First-principles data

r²SCAN predicts that the (010) surface plane of YBi15O24 (space group Pm, no. 6) (remark: may be polar) has an E_surf of 0.54 J/m². r²SCAN gives the (10-2) surface plane of Hg2As3P (space group P21, no. 4) an E_surf of 0.26 J/m². r²SCAN predicts that the (010) surface plane of GdAuO3 (space group Pbcm, no. 57) has an E_surf of 0.99 J/m². r2SCAN+rVV10 gives the (21-31) surface plane of Sr6Nb7O21 (space group R-3, no. 148) an E_surf of 1.39 J/m². r2SCAN+rVV10 gives the (120) surface plane of Ag3SbSe2S2 (space group Pmn21, no. 31) (remark: perhaps lowered by a distortion) an E_surf of 0.34 J/m². r²SCAN predicts that the (0001) surface plane of GdNb3O6 (space group P6322, no. 182) has an E_surf of 1.59 J/m². r2SCAN+rVV10 gives the (010) surface plane of MgSc2S3 (space group Immm, no. 71) an E_surf of 0.80 J/m². r2SCAN+rVV10 predicts that the (101) surface plane of KNa3InGa3BiSb15 (space group Pm, no. 6) (remark: may be polar) has an E_surf of 0.53 J/m².